Calculated properties

| Formula | Functional | Remark | Result |
|---|---|---|---|
| cubic YIr2(100) on pyroxene-type BiGaO3(001) | r2SCAN+rVV10 | this method failed a lab check: work of separation | interfacial work of separation 2.51 J/m^2 |
| rhombohedral PdCoO2(01-12) on cubic RbHgF3(110) | r2SCAN+rVV10 | this method failed a lab check: work of separation | interfacial work of separation 1.29 J/m^2 |
| tetragonal SrCu2O2(100) on zinc-blende BeTe(110) | r2SCAN+rVV10 | - | interfacial work of separation 0.44 J/m^2; shortest interatomic distance across the interface 2.30 Å; potential step due to the interface dipole -0.23 eV |
| Ag(111) on NbSi2(11−21) (C40 structure) | r2SCAN+rVV10 | - | interfacial work of separation 2.16 J/m^2; work of adhesion (capped at twice the metal surface energy) 2.16 J/m^2; contact angle θ 42 °; equilibrium interface separation deq 2.23 Å |
| CuZn(110) on MgTiO3(10−14) (ilmenite structure) | r2SCAN+rVV10 | this method failed a lab check: a work of adhesion's change between two substrates | interfacial work of separation 0.90 J/m^2; work of adhesion (capped at twice the metal surface energy) 0.90 J/m^2; contact angle θ 116 ° |
| tetragonal Hf3Ge2(110) on trigonal ZrS2(0001) | r2SCAN+rVV10 | this method failed a lab check: work of separation | interfacial work of separation 2.07 J/m^2 |
| F-43m NiMnSb(110) on Fm-3m Au(110) | r2SCAN+rVV10 | - | interfacial work of separation 2.48 J/m^2; shortest interatomic distance across the interface 2.57 Å; work function of the film minus that of the substrate -0.49 eV |
| I4/mmm CaO2(001) on F-43m GaP(110) | r2SCAN+rVV10 | - | interfacial work of separation 1.77 J/m^2; shortest interatomic distance across the interface 1.56 Å; potential step due to the interface dipole -0.49 eV |